Computed values

Crystal, Case, Theory, Total arsenic spin population [electrons], Total chromium spin population [electrons], Total gallium spin population [electrons]
zinc-blende GaAs, "Cr_Ga center, 0 charge state, S = 3/2, near-C3v symmetry", r²SCAN on HSE06 geometries, -0.52, 3.42, 0.10